monoclinic Bi2O2Se(001) surface [C2/c], slab thickness = 11.5 Å by DFT (PBEsol) => electron affinity 4.5 eV
monoclinic AlAs2Ga5P4(010) surface [Cm], slab thickness = 17.5 Å by DFT-LDA => electron affinity 4.5 eV
monoclinic ordered In0.4Al0.6P0.2As0.8(010) surface [Cm], slab thickness = 4.1 Å by DFT (PBEsol) => electron affinity 3.7 eV
monoclinic La4N2O3(010) surface [C2/m], slab thickness = 3.7 Å by EV93 => electron affinity 1.6 eV
rhombohedral BiInTe2(11-20) surface [R3m], slab thickness = 13.1 Å by r2SCAN meta-GGA => electron affinity 3.8 eV
trigonal AsB4P3(11-20) surface [P3m1], slab thickness = 6.5 Å by HSE06 hybrid DFT => electron affinity 4.0 eV
tetragonal Cu2HgS4Si(100) surface [I-42m], slab thickness = 5.4 Å by DFT (PBEsol) => electron affinity 4.8 eV
orthorhombic AlBiO3(001) surface [Pcca], slab thickness = 19.6 Å by r2SCAN+D4 => electron affinity 3.6 eV
orthorhombic CaP2SrZn(010) surface [Cmc2_1], slab thickness = 8.0 Å by rev-vdW-DF2 => electron affinity 2.4 eV
tetragonal CdKNaS4Sn(100) surface [I-4], slab thickness = 10.5 Å by DFT (PBEsol) => electron affinity 4.1 eV
CaCl2O4, neutral V_O in a sheet, supercell of 28 atoms by optB88-vdW (remark: doubtful) => electron affinity 2.7 eV
θ-Al2O3(001) surface [C2/m], slab thickness = 10.9 Å by r2SCAN meta-GGA => electron affinity 3.3 eV; vs expt.: Al2O3 (phase not stated): electron affinity 1 eV